## Sm4MnFe3O12 (P21/c)
HSE06 results
enthalpy of formation: -2.74 eV per atom

## LaCuSbF (P4/nmm)
r2SCAN results
enthalpy of formation: -1.99 eV per atom